Computed values

## 4H-ZnS (space group P63mc), neutral Zn vacancy, site 2b at 1/3 2/3 0.25, Zn-rich
DFT (r2SCAN) results
energy of formation: 4.60 eV

## GaAs, oxygen–tellurium defect pair (O_{As}–Te_{As})
DFT (r2SCAN) results
remark: the host may rearrange around O_As–Te_As(0)
metastable transition level ε(1+/0) measured from the VBM: -0.06 eV

## La2Ag3Ga (space group Pmm2), (001) surface, ending in Ag over Ag and La
DFT (r2SCAN) results
workfunction: 3.79 eV

## CaHfS3 (space group Pnma), Ca vacancy
r2SCAN with HSE06 band edges results
remark: further charges may be stable
transition level ε(4+/2+) measured from the VBM: 0.08 eV
transition level ε(4+/2+) measured down from the CBM: 2.26 eV
transition level ε(2+/2-) measured from the VBM: 0.68 eV
transition level ε(2+/2-) measured down from the CBM: 1.66 eV

## Zr₅Si₀.₇₅Ir₂.₂₅ (space group P6₃/mcm), statistically disordered mixed crystal
DFT (r2SCAN) results
average first-neighbour Zr–Si interatomic distance: 2.88 angstrom
average first-neighbour Zr–Ir interatomic distance: 2.87 angstrom
average NN distance d(Si–Si): 3.36 angstrom
average first-neighbour Si–Ir interatomic distance: 3.37 angstrom
average NN distance d(Ir–Ir): 3.19 angstrom

## Ca3(PO4)2 (space group R-3m), Mg on Ca's site, site 3a at 0 0 0
r2SCAN with HSE06 band edges results
emission FWHM at room temperature for hole capture in charge state -4: 0.77 eV

## 3R graphite (C), dilute Cu dopant
r2SCAN+rVV10 results
remark: it replaces C
dissolution energy from the elemental solute: 7.42 eV
solution energy referenced to the solute chemical potential at saturation: 7.42 eV
volume change: 3.9 Å³ per solute atom
impurity magnetic moment: 0.2 Bohr magnetons
E_bind of the solute with its most strongly bound neighboring vacancy: 8.91 eV

## ordered Sr₀.₂Ca₀.₈O (space group C2/m), chlorine-on-oxygen substitution, on the 2c site with fractional coordinates (0, 0, 0.5)
hybrid DFT (HSE06) results
remark: further charges may be stable
transition level ε(1+/0) measured from the VBM: 5.13 eV
transition level ε(1+/0) measured down from the CBM: 0.03 eV

## CuSbTe (space group C2/m)
r2SCAN+rVV10 results
enthalpy of formation: 0.03 eV/atom

## Hg₂ZnS₃ (space group Cmc2₁), nitrogen-on-sulfur substitution, at (0, 0.36, 0.85), Wyckoff 4a
r2SCAN with HSE06 band edges results
transition level ε(2+/1+) measured from the VBM: 0.29 eV
transition level ε(2+/1+) measured down from the CBM: 0.97 eV
transition level ε(1+/1-) measured from the VBM: 0.45 eV
transition level ε(1+/1-) measured down from the CBM: 0.81 eV

## In(TeO3)Br (space group P21/c)
r2SCAN+rVV10 results
enthalpy of formation: -1.36 eV/atom

## YSc₃O₆ (space group P2₁/m), chlorine-on-oxygen substitution, at (0.12, 0.25, 0.96), Wyckoff 2e, for the growth condition that minimizes the defect's E_f
r2SCAN with HSE06 band edges results
E_form at the VBM (q = +1): -1.61 eV
E_form at the VBM (q = 0): 2.63 eV

## LiI, Li migration by the vacancy mechanism, rock-salt, charge -1
DFT (r2SCAN) results
energy barrier of the shortest elementary jump (4.26 Å): 0.27 eV

## Sr₂ScGaS₅ (space group Cmc2₁), lanthanum-on-strontium substitution, at (0, 0.13, 0.36), Wyckoff 4a
r2SCAN with HSE06 band edges results
remark: further charges may be stable
transition level ε(1+/0) measured from the VBM: 2.80 eV
transition level ε(1+/0) measured down from the CBM: 0.13 eV

## Y₂GeO₅ (space group C2/c), (001) facet, terminated by Y over O
DFT (r2SCAN) results
surface energy per unit area: 1.31 J m-2

## EuPdIn2 (space group Cmcm), (010) surface, ending in Eu over 2 In
DFT (r2SCAN) results
on-site magnetic moment μ of the outermost Eu atoms: 6.90 Bohr magnetons